1. KGaGe (P63/mmc): r2SCAN+rVV10 lowest optical phonon frequency 44 cm-1, max. Gamma-point phonon frequency (incl. LO/TO splitting) 289 cm-1, vibrational frequency of potassium moving in phase with its own copies 106.3 cm-1
2. Tl2HgSnTe4 (I-42m): r2SCAN+rVV10 lowest optical phonon frequency 24 cm-1, max. Gamma-point phonon frequency (incl. LO/TO splitting) 192 cm-1, vibrational frequency of thallium moving in phase with its own copies 39 cm-1